Simulation summary

DD-r2SCANH gives Ru replacing Si in Cu2HgSiS4 in #31 (1 in 4) a computed widest gap near the Fermi level of 1.308 eV and a computed gap between filled and empty levels of 1.308 eV.